Calculated properties

- TlKHgTe [#216]: HSE06 calculated density 6.835 g/cc, mean nearest-neighbour (NN) spacing 3.560 Å, unit-cell parameter a 8.221 Å, mean distance between the thallium site and the 8 closest atoms 3.560 Å
- AlNbO$_4$ [#14]: r2SCAN calculated density 4.911 g/cc, mean nearest-neighbour (NN) spacing 1.918 Å, unit-cell parameter a 5.417 Å, lattice parameter b 4.606 Å, lattice parameter c 5.481 Å, cell angle beta (conventional cell) 114.6 °
- CoPt [R-3m]: PBEsol calculated density 16.12 g/cc, mean nearest-neighbour (NN) spacing 2.513 Å, unit-cell parameter a 2.664 Å, lattice parameter c 25.55 Å, mean distance between the cobalt site and the 12 closest atoms 2.589 Å; vs experiment: CoPt (P4/mmm): density 15.7 g/cm³ (permanent-magnet alloy, 76.7 wt% Pt)
- ordered In$_{0.4}$Ga$_{0.2}$Al$_{0.4}$N [#119]: r2SCAN calculated density 5.621 g/cc, mean nearest-neighbour (NN) spacing 1.974 Å, unit-cell parameter a 3.273 Å, lattice parameter c 23.34 Å, mean distance between the nitrogen site and the 4 closest atoms 2.015 Å
- SrCaZn4Bi4 [C2/m]: PBEsol calculated density 7.374 g/cc, mean nearest-neighbour (NN) spacing 2.864 Å, unit-cell parameter a 17.16 Å, lattice parameter b 4.577 Å, lattice parameter c 7.908 Å, cell angle beta (conventional cell) 117.3 °
- Ca$_4$GaSn [#123]: PBEsol calculated density 2.888 g/cc, mean nearest-neighbour (NN) spacing 3.186 Å, unit-cell parameter a 5.172 Å, lattice parameter c 7.495 Å, mean distance between the tin site and the 8 closest atoms 3.205 Å
- MgHf2Au3 [P4/mmm]: r2SCAN calculated density 14.41 g/cc, mean nearest-neighbour (NN) spacing 2.895 Å, unit-cell parameter a 3.175 Å, mean distance between the hafnium site and the 12 closest atoms 3.015 Å
- Sc3Zr2TiCo6 [Cmmm]: r2SCAN (remark: doubtful) calculated density 6.401 g/cc, mean nearest-neighbour (NN) spacing 2.670 Å, unit-cell parameter a 4.435 Å, lattice parameter b 13.31 Å, lattice parameter c 6.320 Å, average bond length from Ti to its 8 closest atoms 2.657 Å
- Ti$_2$PdAg [#225]: r2SCAN calculated density 7.734 g/cc, mean nearest-neighbour (NN) spacing 2.786 Å, unit-cell parameter a 6.433 Å, mean distance between the titanium site and the 8 closest atoms 2.786 Å
- Rb$_2$LiIrBr$_6$ [#164]: r2SCAN calculated density 4.624 g/cc, mean nearest-neighbour (NN) spacing 2.748 Å, unit-cell parameter a 7.395 Å, lattice parameter c 6.442 Å, mean distance between the rubidium site and the 18 closest atoms 4.064 Å
- Ba2ZnO2BrCl [Cm]: HSE06 calculated density 4.726 g/cc, mean nearest-neighbour (NN) spacing 2.438 Å, unit-cell parameter a 11.76 Å, lattice parameter b 4.216 Å, lattice parameter c 8.071 Å, cell angle beta (conventional cell) 121.1 °
- B$_5$P$_2$AsBiSb [#1]: r2SCAN calculated density 5.888 g/cc, mean nearest-neighbour (NN) spacing 2.044 Å, unit-cell parameter a 4.907 Å, lattice parameter b 5.995 Å, lattice parameter c 6.005 Å, average bond length from Sb to its 4 closest atoms 2.251 Å
- tetragonal Au₂MgSiTe₄ [I4̄]: r2SCAN calculated density 6.510 g/cc, mean nearest-neighbour (NN) spacing 2.632 Å, unit-cell parameter a 6.259 Å, lattice parameter c 12.46 Å, mean distance between the magnesium site and the 4 closest atoms 2.789 Å
- Cd2SnSSe2 [P3m1]: r2SCAN calculated density 4.887 g/cc, mean nearest-neighbour (NN) spacing 2.650 Å, unit-cell parameter a 4.246 Å, lattice parameter c 11.61 Å, mean distance between the tin site and the 4 closest atoms 2.908 Å
- Cu$_4$In$_3$AuSn$_4$ [#121]: r2SCAN calculated density 8.470 g/cc, mean nearest-neighbour (NN) spacing 2.703 Å, unit-cell parameter a 6.284 Å, lattice parameter c 12.62 Å, average bond length from In to its 4 closest atoms 2.720 Å, average bond length from Au to its 4 closest atoms 2.742 Å
- Sn$_4$S$_7$O [#1]: PBEsol calculated density 3.770 g/cc, mean nearest-neighbour (NN) spacing 2.291 Å, unit-cell parameter a 6.013 Å, lattice parameter b 6.031 Å, lattice parameter c 8.698 Å
- FeB-type LaCu: PBEsol calculated density 7.158 g/cc, mean nearest-neighbour (NN) spacing 2.750 Å, unit-cell parameter a 7.442 Å, lattice parameter b 4.512 Å, lattice parameter c 5.595 Å, mean distance between the copper site and the 2 closest atoms 2.592 Å
- ordered ZrTeS$_{0.25}$Se$_{0.75}$ [#8]: rVV10 calculated density 5.510 g/cc, mean nearest-neighbour (NN) spacing 2.745 Å, unit-cell parameter a 13.46 Å, lattice parameter b 7.781 Å, lattice parameter c 6.587 Å, mean distance between the zirconium site and the 6 closest atoms 2.815 Å
- TiMoNiAl [#216]: r2SCAN calculated density 6.824 g/cc, mean nearest-neighbour (NN) spacing 2.627 Å, unit-cell parameter a 6.068 Å, mean distance between the molybdenum site and the 8 closest atoms 2.627 Å
- RbSbO$_2$ [#15]: HSE06 calculated density 4.549 g/cc, mean nearest-neighbour (NN) spacing 2.183 Å, unit-cell parameter a 8.047 Å, lattice parameter c 5.580 Å, cell angle beta (conventional cell) 123.8 °, mean distance between the rubidium site and the 6 closest atoms 3.061 Å
- Ni$_2$AuGa [#225]: r2SCAN calculated density 12.27 g/cc, mean nearest-neighbour (NN) spacing 2.565 Å, unit-cell parameter a 5.924 Å, mean distance between the gallium site and the 8 closest atoms 2.565 Å
- VCo$_3$Zn$_2$ [#123]: r2SCAN calculated density 8.686 g/cc, mean nearest-neighbour (NN) spacing 2.429 Å, unit-cell parameter a 2.870 Å, lattice parameter c 8.320 Å, mean distance between the zinc site and the 12 closest atoms 2.595 Å
- ZrS2 [R-3m]: r2SCAN+D3(BJ) calculated density 3.695 g/cc, mean nearest-neighbour (NN) spacing 2.563 Å, unit-cell parameter a 3.675 Å, lattice parameter c 17.90 Å, mean distance between the zirconium site and the 6 closest atoms 2.563 Å; vs experiment: ZrS2 (P-3m1): density 3.82 g/cm³ (pycnometry)
- CeAg2Cd [Fm-3m]: PBEsol calculated density 9.119 g/cc, mean nearest-neighbour (NN) spacing 3.025 Å, unit-cell parameter a 6.987 Å, mean distance between the cadmium site and the 8 closest atoms 3.025 Å